Computed values

Q: What does RPBE molecular dynamics give for one impact of a neutral 75 eV Ar atom on silicon (100) (clean p(2×2) buckled-dimer starting surface, added fluorine coverage 13.5 nm⁻²) (perpendicular incidence, target point 0.1 Å from the highest Si, line 1.30 Å from F lying 0.8 Å above the top and 1.50 Å from F lying 0.6 Å above the top, substrate at 0 K) (remark: not checked against measurements; one trajectory, not a mean)?
A: The kinetic energy of the reflected Ar is 1.50 eV and the share of its energy that the reflected Ar keeps is 2.0 %.

Task: estimate the r2SCAN result for Pd diffusing by the vacancy mechanism in WSi<sub>2</sub> (space group I4/mmm) (on the W sublattice, in a pair with one W vacancy) (remark: this method missed its lab check; may not be converged with the cell's size; an upper bound).
Answer: activation energy of diffusion at a fixed vacancy concentration 6.58 eV

Task: estimate the r2SCAN ΔSCF on r2SCAN+rVV10 geometries result for a surface Hf atom (bonded to 4 O and 2 F, and to Cl of the adsorbate; 1.0 Å below the adsorbate-free surface's top heavy atom) beside intact adsorbed TiCl4 on (001) facet of monoclinic-phase HfO<sub>2</sub>, fluorinated to 7.6 bridging F per nm² (adsorbate coverage of 0.95 per nm²) (remark: its lab check passed, but had no case like this; one of several forms of this termination; the surface is metastable, as it has a lower form; its calibration, in a metal, may not carry over; less sure for a transition metal in a compound).
Answer: core-level Hf 4f7/2 binding energy (from the vacuum level of the adsorbate-free surface, calibrated to one measured line) 22.62 eV

Q: What does HSE06 give for Pt substituting for Si in 3C-SiC (space group F-43m) (3C polytype, charge +1, spin 1/2, about C1 symmetry, nucleus: C with 3 Si at 1.86 to 1.91 Å and 1 Pt at 2.02 Å, 2.02 Å from the atom with the most spin)?
A: The isotropic ¹³C hyperfine coupling a is 13.2 MHz, the axial ¹³C hyperfine coupling b (A∥ = a + 2b) is 12.2 MHz, the net spin on the atom (in its Voronoi cell) is 0.119 electrons, the net s spin on the atom (in its PAW sphere) is 0.004 electrons and the net p spin on the atom (in its PAW sphere) is 0.059 electrons.